DFT results

harmonic transition-state theory on rev-vdW-DF2 predicts that the reaction Al(N(CH3)2)(EtCp)* → Al(N(CH3)2)* + (EtCp)* on Al-terminated Ni2Al3(10-11) (remark: this method missed its lab check on barriers) has a log10 of the forward rate coefficient in s⁻¹ at 200 °C of 8.4, a log10 of the forward rate coefficient in s⁻¹ at 300 °C of 9.1, a log10 of the forward rate coefficient in s⁻¹ at 400 °C of 9.7 and a log10 of the backward rate constant in site⁻¹ s⁻¹ at 300 °C and unit coverages of 6.7.

harmonic transition-state theory on RPBE//rev-vdW-DF2 predicts that the reaction CoI* → Co* + I* on Co/Si-terminated CoSi2(110) has a log10 of the forward rate coefficient in s⁻¹ at 200 °C of 9.6, a log10 of the forward rate coefficient in s⁻¹ at 300 °C of 10.0, a log10 of the forward rate coefficient in s⁻¹ at 400 °C of 10.3 and a log10 of the backward rate constant in site⁻¹ s⁻¹ at 300 °C and unit coverages of 8.5.

harmonic transition-state theory on RPBE//rev-vdW-DF2 gives the reaction Pt(CH3)3(Cp)* → Pt(CH2)(CH3)2(Cp)* + H* on Si-terminated PtSi(011) (axes b < a < c) precovered with 2.5 H per nm² (simulation cell of 1.58 nm² in the surface plane) (remark: may be too fast, as any rise to the separated fragments isn't counted; the reactant is unbound in this method, so this means little) a log10 of the forward rate coefficient in s⁻¹ at 200 °C of -0.6, a log10 of the forward rate coefficient in s⁻¹ at 300 °C of 1.6 and a log10 of the forward rate coefficient in s⁻¹ at 400 °C of 3.1.

harmonic transition-state theory on rev-vdW-DF2 gives the Nb(CH3)3Cl2* → Nb(CH3)2Cl2* + CH3* step on Si-terminated NbSi2(10-12) already holding 6.5 CH3* per nm² (simulation cell of 1.53 nm² in the surface plane) (remark: this method missed its lab check on clean surfaces' barriers; the surface itself rearranges; the barrier may be far too high, as the path may not begin at the reactant's lowest pose; the saddle has no imaginary mode on a rigid slab; the layer rearranges into a higher form than its reference, and a lower one may exist; may include a further rebuilding of the surface; may be too fast, as any rise to the separated fragments isn't counted) a log10 of the forward rate coefficient in s⁻¹ at 200 °C of -8.6, a log10 of the forward rate coefficient in s⁻¹ at 300 °C of -5.8 and a log10 of the forward rate coefficient in s⁻¹ at 400 °C of -3.8.

harmonic transition-state theory on rev-vdW-DF2 predicts that TiBr4* dissociation to TiBr3* and Br* on CH3-precovered (8.8 nm⁻²), Si-terminated C54-TiSi2(111) (simulation cell of 1.36 nm² in the surface plane) (remark: this method missed its lab check on clean surfaces' barriers; the surface itself rearranges; the layer rearranges into a higher form than its reference, and a lower one may exist; may include a further rebuilding of the surface; may be too fast, as any rise to the separated fragments isn't counted) has a log10 of the forward rate coefficient in s⁻¹ at 200 °C of -4.1, a log10 of the forward rate coefficient in s⁻¹ at 300 °C of -1.3, a log10 of the forward rate coefficient in s⁻¹ at 400 °C of 0.6 and a log10 of the reactive sticking coefficient at 300 °C, neglecting site blocking by the layer of -13.7.

harmonic transition-state theory on r2SCAN+rVV10//rev-vdW-DF2 predicts that HCl(ad) → Cl(ad) + H(ad) on the Al-terminated D0₂₃ ZrAl3(110) slab (remark: the same calculation in rev-vdW-DF2 missed its lab check on barriers) has a log10 of the forward rate coefficient in s⁻¹ at 200 °C of 11.5, a log10 of the forward rate coefficient in s⁻¹ at 300 °C of 11.5, a log10 of the forward rate coefficient in s⁻¹ at 400 °C of 11.5, a log10 of the backward rate constant in site⁻¹ s⁻¹ at 300 °C and unit coverages of -4.3 and a log₁₀ of the surface reaction probability per collision from the gas phase at 300 °C of -0.4.

harmonic transition-state theory on r2SCAN+rVV10//rev-vdW-DF2 predicts that the reaction SiH4* → SiH3* + H* on Si-terminated NiSi2(111) precovered with 5.2 CH2CHCH2 per nm² (1.15 nm² cell) (remark: the same calculation in rev-vdW-DF2 missed its lab check on clean surfaces' barriers; the surface itself rearranges; the layer has a lower arrangement that the search missed; the search may have missed a lower arrangement of the layer) has a log10 of the forward rate coefficient in s⁻¹ at 200 °C of -3.8, a log10 of the forward rate coefficient in s⁻¹ at 300 °C of -1.4, a log10 of the forward rate coefficient in s⁻¹ at 400 °C of 0.4 and a log10 of the backward rate constant in site⁻¹ s⁻¹ at 300 °C and unit coverages of -6.2.

harmonic transition-state theory on RPBE//rev-vdW-DF2 predicts that the reaction MoO2(acac)2* → MoO2(acac)* + acac* on Mo(110) precovered with 4.6 O per nm² (1.75 nm² cell, acac: acetylacetonate) (remark: DFT didn't follow the whole path; may be too fast, as any rise to the separated fragments isn't counted; further bonds break past the saddle) has a log10 of the forward rate coefficient in s⁻¹ at 200 °C of 4.8, a log10 of the forward rate coefficient in s⁻¹ at 300 °C of 6.3, a log10 of the forward rate coefficient in s⁻¹ at 400 °C of 7.3 and a log10 of the reactive sticking coefficient at 300 °C, neglecting site blocking by the layer of 0.0.

harmonic transition-state theory on rev-vdW-DF2 predicts that CH2CCH* → CH2* + CHC* on Al-terminated NiAl(100) (remark: this method missed its lab check on barriers) has a log10 of the forward rate coefficient in s⁻¹ at 200 °C of -6.2, a log10 of the forward rate coefficient in s⁻¹ at 300 °C of -2.8, a log10 of the forward rate coefficient in s⁻¹ at 400 °C of -0.4 and a log10 of the backward rate constant in site⁻¹ s⁻¹ at 300 °C and unit coverages of -1.4.

harmonic transition-state theory on optB88-vdW//rev-vdW-DF2 gives the reaction Ir(MeCp)(chd)* + O* → Ir(MeCp)* + cyclo[CH(O)CHCH2CH2CHCH]* on Ir(111) precovered with 5.0 O per nm² (1.61 nm² cell, chd: 1,3-cyclohexadiene) (remark: the same calculation in rev-vdW-DF2 missed its lab check on clean surfaces' barriers; the path may rise further; only an estimate, as no saddle converged; may be too fast, as any rise to the separated fragments isn't counted) a log10 of the forward rate constant in site⁻¹ s⁻¹ at 200 °C and unit coverages of 4.0, a log10 of the forward rate constant in site⁻¹ s⁻¹ at 300 °C and unit coverages of 5.6 and a log10 of the forward rate constant in site⁻¹ s⁻¹ at 400 °C and unit coverages of 6.7.

harmonic transition-state theory on optB88-vdW//rev-vdW-DF2 predicts that the reaction SiH3N(CH3)2* → N(CH3)2* + SiH3* on Ru/Si-terminated CsCl-type RuSi(110) precovered with 3.1 PF3 per nm² (simulation cell of 0.97 nm² in the surface plane) (remark: the same calculation in rev-vdW-DF2 missed its lab check on clean surfaces' barriers; the surface itself rearranges; no saddle was found on the path; may be too fast, as any rise to the separated fragments isn't counted) has a log10 of the forward rate coefficient in s⁻¹ at 200 °C of 3.3, a log10 of the forward rate coefficient in s⁻¹ at 300 °C of 5.0, a log10 of the forward rate coefficient in s⁻¹ at 400 °C of 6.1 and a log10 of the reactive sticking coefficient at 300 °C, neglecting site blocking by the layer of -0.8.

harmonic transition-state theory on rev-vdW-DF2 gives the dissociation of adsorbed CH3NH2 into adsorbed CH2NH2 and H on Pt(111) (remark: this method missed its lab check on barriers) a log10 of the forward rate coefficient in s⁻¹ at 200 °C of 2.4, a log10 of the forward rate coefficient in s⁻¹ at 300 °C of 4.1, a log10 of the forward rate coefficient in s⁻¹ at 400 °C of 5.3, a log10 of the backward rate constant in site⁻¹ s⁻¹ at 300 °C and unit coverages of 3.2 and a log₁₀ of the surface reaction probability per collision from the gas phase at 300 °C of -0.8.

harmonic transition-state theory on rev-vdW-DF2 gives SiBr3* → SiBr2* + Br* on the Sc/Si-terminated ScSi(010) surface (lattice constants c < a < b) (remark: this method missed its lab check on barriers; further bonds break past the saddle) a log10 of the forward rate coefficient in s⁻¹ at 200 °C of 12.0, a log10 of the forward rate coefficient in s⁻¹ at 300 °C of 12.1, a log10 of the forward rate coefficient in s⁻¹ at 400 °C of 12.1 and a log10 of the backward rate constant in site⁻¹ s⁻¹ at 300 °C and unit coverages of 0.0.

harmonic transition-state theory on optB88-vdW//rev-vdW-DF2 predicts that the reaction SiFCH3* → SiCH3* + F* on Ni/Si-terminated NiSi(010) (axes b < a < c) (remark: the same calculation in rev-vdW-DF2 missed its lab check on barriers) has a log10 of the forward rate coefficient in s⁻¹ at 200 °C of 9.6, a log10 of the forward rate coefficient in s⁻¹ at 300 °C of 10.1, a log10 of the forward rate coefficient in s⁻¹ at 400 °C of 10.4 and a log10 of the backward rate constant in site⁻¹ s⁻¹ at 300 °C and unit coverages of 7.1.

harmonic transition-state theory on rev-vdW-DF2 gives the reaction Ru(tmm)(CO)3* → Ru(tmm)(CO)2* + CO* on Ru(10-15) precovered with 2.4 tmm per nm² (1.69 nm² cell, tmm: trimethylenemethane) (remark: this method missed its lab check on clean surfaces' barriers; a ligand is bound by another atom than usual; may be too fast, as any rise to the separated fragments isn't counted) a log10 of the forward rate coefficient in s⁻¹ at 200 °C of 12.4, a log10 of the forward rate coefficient in s⁻¹ at 300 °C of 12.5 and a log10 of the forward rate coefficient in s⁻¹ at 400 °C of 12.6.

harmonic transition-state theory on RPBE//rev-vdW-DF2 predicts that *RuF4 → *RuF3 + *F on the Al/Ru-terminated RuAl(110) facet has a log10 of the forward rate coefficient in s⁻¹ at 200 °C of 7.8, a log10 of the forward rate coefficient in s⁻¹ at 300 °C of 8.7, a log10 of the forward rate coefficient in s⁻¹ at 400 °C of 9.3 and a log10 of the backward rate constant in site⁻¹ s⁻¹ at 300 °C and unit coverages of 1.6.